DFT results

With HSE06 on r²SCAN geometries, we obtain for an O atom (neighbours Ga at 1.83 Å (which has 3 O), In at 2.07 Å (5 O), In at 2.28 Å (6 O); 3.05 Å from the defect) at an O vacancy (charge +1; the missing O was bonded to 1 In and 2 Ga; nearest metals Ga at 1.8 Å, Ga at 1.8 Å, In at 2.5 Å, Ga at 3.0 Å and Zn at 3.2 Å) in In-Ga-Zn oxide (amorphous, 1:3:2 metal atomic ratio) (remark: a learned potential made the glass; this form is never the stable one in HSE06) an integrated s spin density within the atom's PAW sphere of 0.004 electrons and a p-orbital spin population in the atom's PAW sphere of 0.070 electrons.
Calculations on an O atom (of a hydroxyl; neighbours In at 2.14 Å (which has 5 O), In at 2.21 Å (5 O), In at 2.54 Å (6 O); H at 1.002 Å; 1.0 Å from the defect) at interstitial H (charge -1; as a hydroxyl; nearest metals In at 2.4 Å, In at 2.5 Å, In at 2.6 Å, Ga at 2.9 Å and In at 2.9 Å) in amorphous In-Ga-O with In:Ga = 3:1 with HSE06 on r²SCAN geometries (remark: such values missed their lab check; a learned potential made the glass; it may ionize in a larger cell; metals trap two of the electrons, and in HSE06 such forms are almost never as stable as charge +1) yield a ¹⁷O C_Q of 4.78 MHz and an EFG asymmetry parameter η of 0.55.
Calculations on one N2 molecule in a-Si:H with C_H = 10 at.% (simulation cell: H<sub>12</sub>Si<sub>108</sub>) (at the diffusion bottleneck of one model cell, within a ring of 11 silicon atoms, centred 1.91 Å from the nearest atom of the undistorted glass, with a closest contact of 2.22 Å between N and H) with r²SCAN on r²SCAN+rVV10 geometries (remark: not checked against measurements; a learned potential made the glass; bonds of the glass change; for the intact gas, which may also react with the glass; the gas is partly an ion, which semilocal DFT favours) yield a permeation barrier (highest point on the lowest-barrier path through the glass, relative to the free gas) of 4.04 eV and an overall diffusion barrier along the optimal minimum-energy path (MEP) through the glass, referenced to the lowest-energy site of 4.05 eV.
Calculations on the second intermediate in the aqueous cleavage of the Si-O bond of Si(NHSiH3)(OSiH3)(OH)-OSiH3 (a cluster model of silicon oxynitride) by acid hydrolysis with H3O⁺ (3 further explicit waters, etchant at 1 mol/L, associative path; at this point: adduct) with ωB97M-V/SMD//B3LYP-D4 yield a Si–O(leaving group) Wiberg bond index of 0.61, an intrinsic atomic orbital (IAO) charge on the Si center of 1.86 e and an IAO-derived partial atomic charge on the O being displaced of -1.02 e.
With r²SCAN on HSE06 geometries, we obtain for the F–N complex (F<sub>O</sub>–N<sub>O</sub>) in InGaZnO<sub>4</sub> (P2/m, No. 10) (Ga and Zn ordered in rows, charge +1, spin 1/2, on the O site with 2 Ga and 2 Zn at a mean 2.03 Å and the O site with 3 In and 1 Zn at a mean 2.12 Å, about Cs symmetry, nucleus: O with 1 Ga at 1.96 Å and 3 In at 2.19 to 2.24 Å, 2.81 Å from the atom with the most spin, mean of 2 alike) (remark: in a test radical the isotropic part was over 25% off the all-electron value) an isotropic part of the ¹⁷O hyperfine tensor of -8.11 MHz and an anisotropic part b of the ¹⁷O hyperfine interaction (A∥ = a<sub>iso</sub> + 2b) of -5.17 MHz.
Calculations on gaseous AlF3(NHMe2) (name: (dimethylamine)trifluoroaluminium) with r²SCAN-D4//ωB97X-D3(BJ) (remark: not checked against measurements; the ion is at best metastable; a dipole-bound anion wouldn't show in this basis) yield an adiabatic electron affinity (anion is a weakly bound complex of fragments) of -0.54 eV.
Calculations on the step NbBr<sub>5</sub>* + H* → NbBr<sub>4</sub>* + HBr* on NbSi<sub>2</sub>(10-12) with Si termination with optB88-vdW//rev-vdW-DF2 (remark: this method puts whole depositions too far uphill) yield a reaction energy with each species adsorbed separately of 0.80 eV.
With PBEsol on HSE06 geometries, we obtain for Fe on Ga's site next to interstitial H in beta-Ga2O3 (C2/m) (charge +1, spin 5/2, on the Ga site with 6 O at a mean 2.00 Å, about Cs symmetry, nucleus: Ga with 4 O at 1.83 to 1.85 Å, 3.31 Å from the atom with the most spin, mean of 2 alike) a ⁶⁹Ga nuclear quadrupole coupling eQV_zz/h of 14.8 MHz and a local spin population from Voronoi analysis of 0.010 electrons.
With PBE0-D3(BJ)//ωB97X-D3(BJ), we obtain for the gas-phase dissociative electron attachment e⁻ + ZnMe(hfac) → ZnMe⁻ + hfac (hfac: hexafluoroacetylacetonato) (remark: not checked against measurements) a 0 K thermochemical threshold energy of 3.62 eV.
Calculations on AlCl2F/Al3Ti(110) (Al-terminated) with r²SCAN+rVV10//rev-vdW-DF2 (remark: the same calculation in rev-vdW-DF2 missed its lab check on binding energies) yield a harmonic free energy of adsorption at 10 Pa and 200 °C of -0.99 eV, a harmonic free energy of adsorption at 10 Pa and 300 °C of -0.73 eV and a harmonic free energy of adsorption at 10 Pa and 400 °C of -0.47 eV.
With r2SCAN meta-GGA, we obtain for an O vacancy near the amorphous-Al<sub>2</sub>O<sub>3</sub>/bixbyite-In<sub>2</sub>O<sub>3</sub>(001) interface (2.4 Å into the bixbyite In2O3 from interface 1, total charge +1, reaction: H in the O vacancy → the vacancy + H on a nearby anion) (remark: one path at one site in one model; the products have a lower arrangement; not checked against measurements) a reverse barrier of 0.70 eV and a ΔE = E<sub>final</sub> − E<sub>initial</sub> of 0.98 eV.
With rev-vdW-DF2, we obtain for Mo((CH3)3CN)2Cl2 adsorbed on Mo(110) (remark: this method missed its lab check; some starts fell apart, so it may be short-lived) an adsorption energy E<sub>ads</sub> (negative = bound) of -5.53 eV and a formation energy E<sub>f</sub> with respect to solid molybdenum and gaseous CH<sub>4</sub>, NH<sub>3</sub>, HCl and H<sub>2</sub> of -0.20 eV.
With r²SCAN+rVV10, we obtain for a polar o-phase (Pca21) HfO<sub>2</sub> (001) film with 8 layers of metal ions and vacuum on both sides (polarization along c, 1 OH⁻ adsorbed on the positive surface and 1 H⁺ on the negative surface per 26 Å² cell) (remark: not checked against measurements) a percent change in the distance between cation planes 7 and 8 with respect to the bulk (counting from the positively polarized surface) of -1.3 %.
With HSE06 hybrid DFT, we obtain for the Mg–F complex (Mg<sub>Si</sub>–F<sub>i</sub>) in quartz (SiO<sub>2</sub>) (P3<sub>2</sub>21, No. 154) (charge -2, spin 1/2, about C1 symmetry, nucleus: O with 2 Si at 1.59 to 1.69 Å, 2.34 Å from the atom with the most spin) a p-orbital spin population in the atom's PAW sphere of 0.045 electrons.
With ωB97M-V/SMD//B3LYP-D4, we obtain for the third transition state in the aqueous cleavage of the Si-Si bond of Si(OH)3-SiH3 (a cluster model of silicon) by HO2⁻ (keeping its O-O bond) (3 further explicit waters, etchant at 1 mol/L, associative path; at this point: H transfer) an intrinsic atomic orbital (IAO) charge on the Si center of 1.94 e and an IAO-derived partial atomic charge on the Si being displaced of -0.01 e.
With ωB97M-V/SMD//B3LYP-D4 with no outer waters, we obtain for the aqueous conversion of [Sb(H2PO4)(OH)2(H2O)2] (roughly square pyramidal, singlet, ligand bound by 1 phosphoryl O, protonated at phosphoryl O ×2) to [Sb(H2PO4)(OH)2(H2O)] (seesaw, singlet, ligand bound by 1 phosphoryl O, protonated at phosphoryl O ×2) (balanced by liquid water; ligand, in any protonation state: phosphate) (remark: not checked against measurements) a standard-state Gibbs free energy change (25 °C) of -3.9 kJ/mol.